Computed values

At the HSE03 level, MnIr₂Co (P4/mmm) shows a largest spin moment on one atom of 3.845 μB.